formula; symmetry; method; average electron effective mass [m_e]
BeAgAuSiS4; I-4; EV93; 0.28